{"formula": "amorphous HfO2 between Ti3AlC(001) electrodes", "case": "Al atom (bonded to 1 O at 1.93 Å and 7 Ti at 2.74 to 3.10 Å; 3.1 Å from the defect's centre; in the electrode's outer plane) at a Ti vacancy (in the electrode's outer plane) in a stack", "xc": "r2SCAN ΔSCF", "remark": "atoms' shifts narrowly missed their lab check; one small model of the interface; the stack's own moments are left out", "core-level Al 2p binding energy (from the Fermi level, calibrated to one measured line) [eV]": 72.47}
{"formula": "monoclinic HfO2(001) on amorphous SiO2", "case": "added Al atom (bonded to 3 O at 1.90 to 2.03 Å and 1 Al at 2.69 Å; 1.3 Å into the monoclinic HfO2 from the interface) at an O vacancy with 2 Al in place of 2 Hf beside it (charge -2; 1.3 Å into the monoclinic HfO2 from the interface) in a stack", "xc": "PBEsol ΔSCF on HSE06 geometries", "remark": "atoms' shifts narrowly missed their lab check; one small model of the interface; includes a wider rearrangement of the stack", "core-level Al 2p binding energy (from the valence band maximum of monoclinic HfO2, calibrated to one measured line) [eV]": 71.41}
{"formula": "layer of SiO₂ on top of Si₃N₄", "case": "added Al atom (bonded to 3 N at 1.84 to 1.91 Å; 2.1 Å into the amorphous Si3N4 from the interface) at a Si dangling bond (backed by three N) with Al in place of the Si (charge -1; spin moment 1 μB; 2.1 Å into the amorphous Si3N4 from the interface) in a stack", "xc": "r2SCAN ΔSCF on HSE06 geometries", "remark": "atoms' shifts narrowly missed their lab check; one small model of the interface; the mean of any spin-split line", "core-level Al 2p binding energy (from the valence band maximum of amorphous Si3N4, calibrated to one measured line) [eV]": 71.58}